{"compound": "Zn2(CO3)(OH)2", "space_group": "P21/c", "system": "start: r²SCAN", "method": "G0W0 from r²SCAN", "lowest direct QP gap from one-shot GW starting from r2SCAN [eV]": 6.56, "difference between the direct and fundamental band gaps (G0W0 from r2SCAN) [eV]": 0.02}
{"compound": "γ-InSe", "system": "start: r²SCAN", "method": "G0W0 from r²SCAN", "lowest direct QP gap from one-shot GW starting from r2SCAN [eV]": 1.43, "difference between the direct and fundamental band gaps (G0W0 from r2SCAN) [eV]": 0.00, "measured": "smallest direct gap = 1.35 eV (rhombohedral)"}
{"compound": "Cs3LiAg2TeS2", "space_group": "P21/m", "system": "start: r²SCAN", "method": "G0W0 from r²SCAN", "lowest direct QP gap from one-shot GW starting from r2SCAN [eV]": 2.61, "difference between the direct and fundamental band gaps (G0W0 from r2SCAN) [eV]": 0.04}
{"compound": "LiNd4AlO8", "space_group": "Cmmm", "method": "G0W0 from r²SCAN", "remark": "4f levels left out", "lowest direct QP gap from one-shot GW starting from r2SCAN [eV]": 4.49, "difference between the direct and fundamental band gaps (G0W0 from r2SCAN) [eV]": 0.00}